Calculated properties

With DFT-HSE06, we obtain for the Co-Pt-Ni compound CoPt2Ni [No. 2] an average volume per atom of 13.7 A^3/atom.